crystal	symmetry	system	method	computed VBM–CBM gap [eV]
NbTiC2	P4/mmm	on the lattice of HfTiC2	GGA-PBEsol	0.0